Calculated properties

| compound | space group | case | theory | ε⊥ (normal to the (0001) plane) [%] |
|---|---|---|---|---|
| lead monotelluride | P63/mmc | -1.5% biaxial strain in the (0001) plane | PBE | 1.323 |
| GaAlAs2 | R3m | -0.8% biaxial strain in the (0001) plane | PBEsol | 0.408 |
| delafossite copper aluminum dioxide | R-3m | +1.2% biaxial strain in the (0001) plane | PBE | -0.377 |
| titanium palladium germanide (TiPdGe) | P-62m | -2% biaxial strain in the (0001) plane | PBEsol | 2.561 |